Simulation summary

Within PW6B95-D3(BJ)//ωB97X-D3(BJ), BCl3 + SiH4 → BCl2SiH3 + HCl (silylation, gas phase) (remark: not checked against measurements) is found to have a ΔH‡ (298 K, singlet path, vs. separated reactants) of 177.9 kJ/mol.
Within CCSD(T)//PBE0-D3(BJ), the gas-phase reaction CaEt2 → CaHEt + C2H4 (remark: not checked against measurements; the saddle lies below the separated products) is found to have a one-step activation enthalpy at 298 K of 75.3 kJ/mol.
Within CCSD(T)//PBE0-D3(BJ), the gas-phase reaction SiH3(NsBu2) + H2O → SiH3(OH) + HNsBu2 (remark: not checked against measurements; the barrier from the reactants' complex may be much higher) is found to have a ΔH‡ (298 K), one step, relative to separated reactants of 72.6 kJ/mol.
the gas-phase reaction Pb(OMe)4 → PbH(OMe)3 + HCHO was studied in r²SCAN-D4//PBE0-D3(BJ) (remark: not checked against measurements), where its one-step activation enthalpy at 298 K equals 158.7 kJ/mol.
Within r²SCAN-D4//PBE0-D3(BJ), the gas-phase reaction AsH2(NH2) → AsH + NH3 (remark: not checked against measurements; the products need a change of spin) is found to have a one-step activation enthalpy at 298 K of 185.6 kJ/mol.
Within PBE0-D3(BJ)//ωB97X-D3(BJ) (ωB97X-V for some structures), the gas-phase oxidative addition Ru(PhEt) + NH3 → RuH(PhEt)(NH2) (PhEt: ethylbenzene) (remark: the same calculation in ωB97M-V missed its lab check on activation energies) is found to have a ΔH‡ (298 K, singlet path, vs. separated reactants) of 12.5 kJ/mol.
SiH2Cl2 + Si2H6 → SiH3SiHCl2 + SiH4 (silylation, gas phase) was studied in PBE0-D3(BJ)//ωB97X-D3(BJ) (remark: not checked against measurements), where its ΔH‡ (298 K, singlet path, vs. separated reactants) equals 222.9 kJ/mol.
the gas-phase abstraction SiH(N(CH3)2)3 + H → Si(N(CH3)2)3 + H2 was studied in PW6B95-D3(BJ)//ωB97X-D3(BJ) (remark: the same calculation in ωB97M-V missed its lab check on activation energies; part of the path wasn't followed, so the barrier may be higher), where its doublet TS enthalpy relative to isolated reactants (T = 298 K) equals -1.6 kJ/mol.
the gas-phase oxidative addition MoCl4 + H2O → MoH(OH)Cl4 was studied in ωB97M-V//ωB97X-D3(BJ) (remark: this method missed its lab check on activation energies), where its ΔH‡ (298 K, singlet path, vs. separated reactants) equals 220.2 kJ/mol.
the gas-phase reaction IrF3 + H2 → IrHF2 + HF was studied in r²SCAN-D4//PBE0-D3(BJ) (remark: not checked against measurements; oxidative addition wasn't searched), where its ΔH‡ (298 K), one step, relative to separated reactants equals 3.6 kJ/mol.
the gas-phase reaction MoCl4 + NH3 → MoCl3(NH2) + HCl was studied in CCSD(T)//PBE0-D3(BJ) (remark: not checked against measurements; the barrier from the reactants' complex may be much higher), where its ΔH‡ (298 K), one step, relative to separated reactants equals 50.6 kJ/mol.
Within CCSD(T)//PBE0-D3(BJ), the gas-phase reaction IrCl(CO)2 + NH3 → Ir(NH2)(CO)2 + HCl (remark: not checked against measurements; the saddle lies below the separated products; a lower saddle may have been missed; the barrier from the reactants' complex may be much higher) is found to have a ΔH‡ (298 K), one step, relative to separated reactants of 47.0 kJ/mol.
Within PBE0-D3(BJ)//ωB97X-D3(BJ), the bimolecular gas-phase insertion step SiCl2 + SiF4 → SiCl2FSiF3 (remark: the same calculation in ωB97M-V missed its lab check on activation energies) is found to have a ΔH‡ (298 K, singlet path, vs. separated reactants) of 60.4 kJ/mol.
the gas-phase reaction HfCpCl3 + Si(CH3)(OSiH3)3 → Hf(CH3)CpCl2 + SiCl(OSiH3)3 (second reactant: a molecular model of a methyl; surface modeled: a low-k organosilicate) was studied in r²SCAN-D4//ωB97X-D3(BJ) (remark: not checked against measurements; another of the model's groups binds in the highest saddle, which may lie too low), where its ΔH‡ (298 K, singlet path, vs. separated reactants) equals 162.8 kJ/mol.
the gas-phase reaction ZnH(NHtBu) → Zn + tBuNH2 was studied in PBE0-D3(BJ) (remark: not checked against measurements), where its one-step activation enthalpy at 298 K equals 250.3 kJ/mol and its STS − S_reactants at 298 K and 1 bar, single step equals 4 J/(mol K).
Within PBE0-D3(BJ)//ωB97X-D3(BJ), Al(CH3)3 + N2H4 → Al(NH2NH)(CH3)2 + CH4 (gas-phase protonolysis) (remark: the same calculation in ωB97M-V missed its lab check on activation energies) is found to have a ΔH‡ (298 K, singlet path, vs. separated reactants) of 3.4 kJ/mol.
the gas-phase reaction HfCl4 + Si(NH2)3 → HfCl3 + SiCl(NH2)3 (second reactant: a molecular model of a K centre, which is a threefold Si with an unpaired electron; surface modeled: silicon nitride) was studied in PBE0-D3(BJ)//ωB97X-D3(BJ) (remark: not checked against measurements; the saddle lies below the separated products; another of the model's groups binds in the highest saddle, which may lie too low; strong spin-orbit coupling is left out), where its doublet TS enthalpy relative to isolated reactants (T = 298 K) equals -75.3 kJ/mol.
Within PBE0-D3(BJ)//ωB97X-D3(BJ), SiCl(CH3)3 + HCl → SiCl2(CH3)2 + CH4 (gas-phase protonolysis) (remark: the same calculation in ωB97M-V missed its lab check on activation energies) is found to have a ΔH‡ (298 K, singlet path, vs. separated reactants) of 136.6 kJ/mol.
the gas-phase reaction SiCl3(NHiPr) → SiHCl3 + HN=CMe2 was studied in PBE0-D3(BJ) (remark: not checked against measurements), where its one-step activation enthalpy at 298 K equals 269.2 kJ/mol and its STS − S_reactants at 298 K and 1 bar, single step equals -10 J/(mol K).
Within ωB97M-V//PBE0-D3(BJ), the gas-phase reaction Al(N(CH3)2)2(dmap) → Al(CH3N(CH2)CH2CH(CH3)O)(N(CH3)2) + HN(CH3)2 (dmap: 1-dimethylamino-2-propoxide) (remark: this method missed its lab check on main-group barriers; the saddle lies below the separated products) is found to have a ΔH‡(298 K), single step of 167.7 kJ/mol.
Within PW6B95-D3(BJ)//ωB97X-D3(BJ), the gas-phase reaction CoCp2 + Si(NH2)4 → Co(NHSi(NH2)3)Cp + CpH (second reactant: a molecular model of an amino group; surface modeled: silicon nitride) (remark: not checked against measurements; another of the model's groups binds in the highest saddle, which may lie too low) is found to have a doublet TS enthalpy relative to isolated reactants (T = 298 K) of 112.2 kJ/mol.
the gas-phase reaction Pd(iPr-amd)2 + H2O → Pd(OH)(iPr-amd) + HiPr-amd (iPr-amd: N,N'-diisopropylacetamidinato) was studied in r²SCAN-D4//PBE0-D3(BJ) (remark: not checked against measurements; the saddle lies below the separated products; the barrier from the reactants' complex may be much higher), where its ΔH‡ (298 K), one step, relative to separated reactants equals 20.4 kJ/mol.
the gas-phase reaction Ni(Me-amd)2 + H2O → Ni(OH)(Me-amd) + HMe-amd (Me-amd: N,N'-dimethylacetamidinato) was studied in ωB97M-V//PBE0-D3(BJ) (remark: not checked against measurements; the saddle lies below the separated products; spin-contaminated; the products need a change of spin; the barrier from the reactants' complex may be much higher), where its ΔH‡ (298 K), one step, relative to separated reactants equals 24.0 kJ/mol, its ΔG‡ (298 K, 1 bar), one step, relative to separated reactants equals 67 kJ/mol, its ΔG‡ (500 K, 1 bar), one step, relative to separated reactants equals 96 kJ/mol and its ΔG‡ (700 K, 1 bar), one step, relative to separated reactants equals 124 kJ/mol.
the gas-phase reaction Ga(Me-amd) + H2O → Ga(OH) + HMe-amd (Me-amd: N,N'-dimethylacetamidinato) was studied in CCSD(T)//PBE0-D3(BJ) (remark: not checked against measurements; the saddle lies below the separated products; the reactants first form a complex; the barrier from the reactants' complex may be much higher), where its ΔH‡ (298 K), one step, relative to separated reactants equals -18.1 kJ/mol.
the gas-phase reaction Ru(acac)3 + HF → RuF(acac)2 + Hacac (acac: acetylacetonato) was studied in ωB97M(2)//PBE0-D3(BJ) (remark: not checked against measurements; the saddle lies below the separated products; the barrier from the reactants' complex may be much higher), where its ΔH‡ (298 K), one step, relative to separated reactants equals 86.2 kJ/mol.
the gas-phase reaction InMe2(OiPr) + HF → InMeF(OiPr) + CH4 was studied in r²SCAN-D4//PBE0-D3(BJ) (remark: not checked against measurements; the barrier from the reactants' complex may be much higher), where its ΔH‡ (298 K), one step, relative to separated reactants equals 2.0 kJ/mol.
the gas-phase reaction SnCl3(NHiPr) → SnCl3(NH2) + propene was studied in ωB97M-V//PBE0-D3(BJ) (remark: not checked against measurements), where its one-step activation enthalpy at 298 K equals 302.6 kJ/mol, its single-step Gibbs free energy barrier at 298 K and 1 bar equals 300 kJ/mol, its single-step Gibbs free energy barrier at 500 K and 1 bar equals 299 kJ/mol and its single-step Gibbs free energy barrier at 700 K and 1 bar equals 299 kJ/mol.
Within ωB97M-V//ωB97X-D3(BJ), the metathesis reaction In(CH3)3 + SiH(CH3)3 → InH(CH3)2 + Si(CH3)4 in the gas phase (remark: not checked against measurements) is found to have a ΔH‡ (298 K, singlet path, vs. separated reactants) of 128.8 kJ/mol.
Within r²SCAN-D4//PBE0-D3(BJ), the gas-phase reaction Si(nPr)(OMe)3 + H2O → Si(OH)(OMe)3 + C3H8 (remark: not checked against measurements; the barrier from the reactants' complex may be much higher) is found to have a ΔH‡ (298 K), one step, relative to separated reactants of 144.9 kJ/mol.
Within ωB97M-V//ωB97X-D3(BJ), the gas-phase protolysis Rh(C2H4)2(acac) + HCl → Rh(C2H4)2Cl + Hacac (Hacac: acetylacetone (enol), acac: acetylacetonate) (remark: this method missed its lab check on activation energies; the saddle lies below the separated products) is found to have a ΔH‡ (298 K, singlet path, vs. separated reactants) of 22.5 kJ/mol.
Within PBE0-D3(BJ)//ωB97X-D3(BJ), the gas-phase oxidative addition Rh(acac)(cod) + HCl → RhH(acac)(cod)Cl (acac: acetylacetonate, cod: 1,5-cyclooctadiene) (remark: the same calculation in ωB97M-V missed its lab check on activation energies) is found to have a ΔH‡ (298 K, singlet path, vs. separated reactants) of 48.9 kJ/mol.
Within PBE0-D3(BJ), the gas-phase reaction Si(tBu)4 → SiH(tBu)3 + Me2C=CH2 (remark: not checked against measurements) is found to have a one-step activation enthalpy at 298 K of 367.3 kJ/mol and a STS − S_reactants at 298 K and 1 bar, single step of 38 J/(mol K).